First-principles data

ordered Sc3Hf0.5Zr0.5 (space group #6), periodic 1/1 multilayer / DFT-r2SCAN / average distance d_avg from Zr to the 12 nearest atoms: 3.230 Å / average distance d_avg from Hf to the 12 nearest atoms: 3.217 Å
MgHfZr (space group #11), periodic 2/2 multilayer / DFT-r2SCAN / average distance d_avg from Zr to the 12 nearest atoms: 3.184 Å / average distance d_avg from Hf to the 12 nearest atoms: 3.173 Å